Simulation summary

HfPd5Al (P4/mmm) was studied in SCAN, where its density of states within about 0.4 eV of the Fermi level equals 0.205 states/eV per atom. Within r2SCAN meta-GGA, HfPdZn4 (P6/mmm) is found to have a density of states within about 0.4 eV of the Fermi level of 0.313 states/eV per atom. A neutral missing Si atom (V_Si) in Mn2FeSi (I4/mmm) (supercell of 32 atoms) was studied in GGA-PBEsol (remark: doubtful), where its density of states within about 0.4 eV of the Fermi level equals 0.978 states/eV per atom, its spin polarisation near the Fermi level equals 73.12 %, its net spin moment of the cell equals 12.08 μB and its largest spin moment on one atom equals 2.418 μB. An Al substitutional on Mg (Al_Mg) in MgYCu (Pbcm) (sublattice concentration 1/8) was studied in optB88-vdW, where its density of states within about 0.4 eV of the Fermi level equals 0.696 states/eV per atom. Within GGA-PBEsol, BaOsFeO6 (P312) (remark: doubtful) is found to have a density of states within about 0.4 eV of the Fermi level of 0.488 states/eV per atom and a largest spin moment on one atom of 1.262 μB. La5AgPb3 (P63/mcm) was studied in HSE06 hybrid DFT, where its density of states within about 0.4 eV of the Fermi level equals 0.735 states/eV per atom. UIrSi3 (I4mm) was studied in GGA-PBEsol, where its density of states within about 0.4 eV of the Fermi level equals 1.371 states/eV per atom, its spin polarisation near the Fermi level equals 65.18 % and its largest spin moment on one atom equals 1.948 μB. A neutral C vacancy in Hf2ZnC (R-3m) (28-atom cell) was studied in r2SCAN+SOC, where its density of states within about 0.4 eV of the Fermi level equals 0.441 states/eV per atom.